Calculated properties

orthorhombic Ca2AlSi in Amm2 | SG4 (remark: doubtful: it includes the strain energy of another functional's geometry) | ΔHf -0.40 eV/atom